Computed values

the gas-phase dissociative ionization e⁻ + P(iPr)3 → P(iPr)2⁺ + iPr + 2 e⁻ was studied in ωB97M-V//ωB97X-D3(BJ) (remark: not checked against measurements), where its thermochemical threshold E_th(0 K) equals 9.83 eV.

The N–N complex (N_{O}–N_{O}) in zircon (ZrSiO4) (charge -1, spin 1/2, about C1 symmetry, nucleus: Zr with 7 O at 2.13 to 2.30 Å and 1 N at 2.16 Å, 2.16 Å from the atom with the most spin) was studied in r2SCAN on HSE06 geometries (remark: this charge is never the stable one; the isotropic part is numerically unsure by about 3 MHz; the isotropic part lacks core polarization; in a test radical the isotropic part was over 25% off the all-electron value), where its isotropic hyperfine parameter a for zirconium-91 equals 13.6 MHz.

An Au atom occupying a Ce lattice site in ceria (CeO2) (Fm-3m) was studied in r2SCAN with HSE06 band edges (remark: spin-orbit coupling matters here, and is left out; less sure for a partly filled d or f shell; r2SCAN misplaces the host's 4f levels; the host's gap may be too narrow), where its (+1/-1) transition level above the valence band equals 1.25 eV and its (+1/-1) transition level below the conduction band equals 2.38 eV.

The Mn–Zn complex (Mn_{Ga}–Zn_{Ga}) in GaN (charge -1, spin 2, about Cs symmetry, nucleus: Ga with 4 N at 1.92 to 1.95 Å, 3.2 Å from the atom with the most spin, mean of 2 alike) was studied in DFT-HSE06, where its ⁶⁹Ga nuclear quadrupole coupling eQV_zz/h equals -4.39 MHz, its quadrupole asymmetry parameter equals 0.39, its spin density integrated over the atom's Voronoi cell equals 0.011 electrons, its s-projected spin magnetization within the atom's PAW sphere equals 0.003 electrons, its p-orbital spin population in the atom's PAW sphere equals 0.004 electrons and its d-orbital spin population in the atom's PAW sphere equals 0.003 electrons.

Sc- and W-codoped o-HfO2 (Pca2₁), Sc at 6.25% and W at 3.12% of the cation sublattice (stress-free, one quasi-random Hf29Sc2WO64 cell, uniform polarization reversal through the tetragonal structure) was studied in HSE06 on r2SCAN+rVV10 geometries (remark: not checked against measurements), where its ΔE_sw (switching barrier) equals 66.6 meV per formula unit.

Within PBEsol on HSE06 geometries, the Sn–Cu complex (Sn_{Si}–Cu_{i}) in low quartz (SiO2) (charge +2, spin 1/2, about C1 symmetry, nucleus: O with 1 Si at 1.67 Å, 1 Cu at 1.87 Å and 1 Sn at 2.00 Å, 1.87 Å from the atom with the most spin) is found to have an isotropic ¹⁷O hyperfine constant A_iso of -26.4 MHz, a ¹⁷O dipolar hyperfine coupling T (A∥ = a_iso + 2T) of -15.0 MHz, an e²qQ/h for ¹⁷O of 5.67 MHz and a spin density integrated over the atom's Voronoi cell of 0.088 electrons.

A Cl atom (bonded to Mo) of intact adsorbed MoOCl4 on uncovered (111) face of CoSi2 with a terminal silicon–cobalt–silicon trilayer (coverage 0.91 per nm²) was studied in r2SCAN on r2SCAN+rVV10 geometries (remark: partly dissociated, with a bond stretched by over 18%; at best metastable, as a reacted form is lower; a charge-transfer final state, so the main line may lie higher), where its Q_Bader of Cl (final state, incl. core-hole charge) equals 0.02 e and its extra electrons in the adsorbate's Bader volumes with the core hole relative to the ground state (overestimate of charge transfer) equals 0.85.

Within DFT-r2SCAN, an In atom (bonded to 6 O; 2.90 Å from the defect) at interstitial H (charge +1; as a hydroxyl; nearest metals Ga at 2.5 Å, Zn at 2.6 Å, Zn at 2.8 Å, In at 2.9 Å and In at 2.9 Å) in amorphous In-Ga-Zn-O (In:Ga:Zn = 2:3:1) (remark: not checked against measurements; a learned potential made the glass; without the cell's charged background, about 0.2 eV higher per unit of positive charge; with the core hole its sign may differ) is found to have an In 1s binding energy shift without final-state effects, relative to the In average in the defect-free film of -0.01 eV and an initial-state In 1s core-level binding energy shift relative to the same atom in the defect-free structure of 0.10 eV.

Within r2SCAN molecular dynamics, the recoil ejection of HfS from the surface of (001) face of monoclinic HfO2, reconstructed while bare and then modified by O-to-S exchange at 11.4 per nm² (kick along the outward normal to the group HfS as a whole with ligands that it shared with its neighbours, which has 2 Hf-O, 4 Hf-S and 2 S-Hf bonds to the surface and whose Hf lies 1.36 Å below the highest atom, 1.06 nm² cell at 0 K, one trajectory after a recoil of 19.54 eV) is found to have a HfS displacement along the outward normal at t = 106.32 fs of 3.57 angstrom, a HfS displacement along the outward normal at t = 127.17 fs of 4.06 angstrom, a HfS displacement along the outward normal at t = 151.03 fs of 4.55 angstrom, a HfS displacement along the outward normal at t = 178.03 fs of 5.02 angstrom, a HfS displacement along the outward normal at t = 211.03 fs of 5.51 angstrom and a HfS displacement along the outward normal at t = 253.03 fs of 6.02 angstrom.

The Al–La complex (Al_{Zr}–La_{Zr}) in HfZrO4 (Pc) (polar orthorhombic phase, Hf and Zr in alternate (001) planes, charge -1, spin 1/2, about C1 symmetry, nucleus: Zr with 7 O at 2.06 to 2.22 Å, 2.15 Å from the atom with the most spin) was studied in r2SCAN on HSE06 geometries (remark: this charge is never the stable one; the isotropic part is numerically unsure by about 3 MHz; the isotropic part lacks core polarization; in a test radical the isotropic part was over 25% off the all-electron value), where its isotropic hyperfine parameter a for zirconium-91 equals 6.63 MHz.

Within ωB97M-V//ωB97X-D3(BJ), the gas-phase ligand exchange W(CH3)Cl4 + Al(CH3)3 → W(CH3)2Cl3 + Al(CH3)2Cl (remark: not checked against measurements; strong spin-orbit coupling is left out) is found to have an enthalpy of reaction at 298 K of -72.5 kJ/mol, a reaction Gibbs free energy (T = 100 °C, p = 1 bar) of -73.6 kJ/mol, a reaction Gibbs free energy (T = 200 °C, p = 1 bar) of -74.3 kJ/mol, a reaction Gibbs free energy (T = 300 °C, p = 1 bar) of -75.1 kJ/mol and a reaction Gibbs free energy (T = 400 °C, p = 1 bar) of -75.8 kJ/mol.

Within r2SCAN+rVV10, a Sc dopant on a Mg site (Sc_{Mg}) in Mg3CdTe4 (P-43m) (an ordered alloy) is found to have a nearest-neighbor Sc-Te distance (charge state 0) of 2.87 angstrom and a Sc displacement from the ideal lattice site, charge state 0 of 0.00 angstrom.